Calculated properties

| Formula | Symmetry | System | Method | Vacuum work function [eV] |
|---|---|---|---|---|
| Rh₅Ir₃(110) slab | P4/mmm | 7.6 Å thick film | GGA-PBEsol | 5.4 |
| Sc₂MgSe(112̄0) slab | R3̄m | 5.4 Å thick film | LDA | 3.4 |
| Ga₃CrTi₄(100) slab | I4/mmm | 10.7 Å thick film | GGA-PBEsol | 4.5 |
| Zn₂CaSr₃(110) slab | P4/mmm | 8.2 Å thick film | r2SCAN+SOC | 2.7 |